First-principles data

At the DFT-PBEsol level, a (11-20)-oriented Ca1 S1 Se1 Y1 surface (R3m) (4.0 Å film) shows a density of states within about 0.2 eV of the Fermi energy of 0.791 states/eV per atom. According to DFT-HSE06, the (100) surface of CuAl2-type Ta2Ni (I4/mcm) (6.2 Å film) has a density of states within about 0.2 eV of the Fermi energy of 0.581 states/eV per atom. At the PBEsol+SOC level, the (11-20) surface of beta-USi2 (P6/mmm) (6.0 Å film) shows a density of states within about 0.2 eV of the Fermi energy of 2.019 states/eV per atom. According to DFT-PBEsol, the (001) surface of TiSiGe (P2/c) (6.3 Å film) has a density of states within about 0.2 eV of the Fermi energy of 0.520 states/eV per atom. According to HSEsol+SOC, the (10-11) surface of Au2Sn3 (R-3c) (11.7 Å film) has a density of states within about 0.2 eV of the Fermi energy of 0.401 states/eV per atom. At the r²SCAN+D3(BJ) level, an isolated sheet of Mo1 Se6 V2 (C2/m) (2 layers) (remark: doubtful) shows a density of states within about 0.2 eV of the Fermi energy of 0.294 states/eV per atom. At the DFT-PBEsol level, a (100)-oriented Hf2 Rh3 Zr3 surface (Immm) (8.5 Å film) shows a density of states within about 0.2 eV of the Fermi energy of 0.891 states/eV per atom. According to r²SCAN+D3(BJ), the (110) surface of Hf4CuZn3 (P4/mmm) (11.4 Å film) has a density of states within about 0.2 eV of the Fermi energy of 0.879 states/eV per atom.